Formula & Symmetry & Case & Theory & Remark & Result \\
\hline
amorphous InGaZnO4 of low density (5.24 g/cm³) & - & Ga atom (neighbours O at 1.84, 1.84 and 1.88 Å; nearest metal Zn at 3.04 Å; 1.84 Å from the defect) with the most spin in its sphere at an O vacancy holding one H (charge 0; as H on metal; the missing O was bonded to 1 Ga and 2 Zn; nearest metals Ga at 1.8 Å, Zn at 1.9 Å, Zn at 2.1 Å, Zn at 2.8 Å and Zn at 3.8 Å) & LAK on r²SCAN geometries & not checked against measurements; a learned potential made the glass; it may ionize in a larger cell; the isotropic part lacks core polarization; this form is never the stable one in HSE06 & isotropic hyperfine coupling a_iso of gallium-69 1352 MHz; ⁶⁹Ga principal hyperfine coupling (smallest in magnitude) 1300 MHz; principal ⁶⁹Ga hyperfine coupling constant of intermediate magnitude 1304 MHz; principal ⁶⁹Ga hyperfine coupling constant of largest magnitude 1451 MHz \\
α-cristobalite SiO2(101) with single silanols (one OH per surface Si) at 4.9 per nm² & - & reaction O-MoCl4* + Si2H6 → O-MoHCl3* + SiH2(SiH3)Cl (ligand swap with a co-reactant; following O-H* + MoCl5 → O-MoCl4* + HCl; the grafted Mo is bonded to one O of the surface), surface cell area 1.63 nm² & RPBE//r²SCAN+rVV10 & not checked against measurements & surface reaction barrier from the adsorbed reactant, E_act 0.82 eV; energy of the transition state above the separated reactants 1.04 eV; energy barrier of the reverse surface reaction, from adsorbed products 0.64 eV; Ea,overall incl. desorption (largest energy increase from any state to a later one) 1.04 eV \\
bare Ru(0001) surface & - & reaction Ru(tmm)(CO)3 → C7H5O3Ru* + H* (by C-H scission; Ru(tmm)(CO)3 = tricarbonyl(trimethylenemethane)ruthenium) at a full inhibitor layer of pentanenitrile (bound by BuCN → C5H8N* + ½ H2; 2.5 per nm²), less one molecule per cell,, 1.57 nm² periodic slab, gas held at 10 Pa & transition-state theory on rev-vdW-DF2//r²SCAN+rVV10 & not checked against measurements; with estimated vibrations & Arrhenius activation energy for reaction from the adsorbed state (250 °C) 0.45 eV; common logarithm of the forward reaction rate coefficient (per second, from the adsorbed state) at 250 °C 8.8; base-10 logarithm of the reverse rate coefficient in s⁻¹ at 250 °C 8.8; base-10 logarithm of the reactive sticking coefficient, 250 °C 0.0 \\
monoclinic HfO2 & P21/c & interstitial H next to interstitial H, net spin 0 μB at charge 0 and 1 μB at charge -1 & HISS & one charge is never the lowest (negative U); from an extrapolated curve; such values missed their lab check & E(q = -1, Req of q = 0) − E(q = -1, Req of q = -1) 1.33 eV \\